Computed values

Calculations on the etch step (*O)3Si(CH3) + HCl(g) → (*O)3SiCl + CH4(g) (HCl replacing CH3) on a-SiO2 with a surface Si-CH3 concentration of 4.1 × 10¹⁴ cm⁻² (at the Si that starts bonded to O at 1.62, O at 1.64, O at 1.67 and C at 1.85 Å, whose 1.85 Å bond breaks, 1.45 nm² cell) with transition-state theory on RPBE//r2SCAN+rVV10 (remark: r2SCAN+rVV10 missed its lab check on barriers; may include the release of crowding strain; one patch of a glass that a learned potential made; one site of one small amorphous model) yield a log₁₀ of the barrier-crossing rate (s⁻¹ per free site) from the gas phase at 25 °C and 1 Torr of -31.7, a log₁₀ of the barrier-crossing rate (s⁻¹ per free site) from the gas phase at 250 °C and 1 Torr of -17.0 and a log₁₀ of the barrier-crossing rate (s⁻¹ per free site) from the gas phase at 600 °C and 1 Torr of -9.1.
With PBEsol on rescaled r2SCAN geometries, we obtain for a freestanding [111]-oriented nanowire, 0.77 nm in diameter, of silver [Fm-3m, cubic] (19 atoms per repeat) a density of states at the Fermi level of 0.328 states/(eV atom).
Calculations on interstitial N in 2H-MoSe2 [P63/mmc] with r2SCAN+rVV10 with HSE06 band edges (remark: a lower state may be missing) yield a maximum stable charge state, q_max of 1 e and a minimum stable charge state of -1 e.
With PBEsol ΔSCF on r2SCAN+rVV10 geometries, we obtain for a Cl atom (bonded to 3 Cu of the surface; one of 2 alike) of the adsorbed product of the step MoO2Cl* → MoO2* + Cl* (earlier: MoO2Cl2 dissociates at its bond to Cl) on bare Cu(111) surface (coverage 1.14 per nm²) (remark: its lab check passed, but had no case like this; the product may have lower forms) a Cl 2p3/2 core-electron binding energy (CEBE) from E_F on a scale anchored to one measured line of 198.30 eV.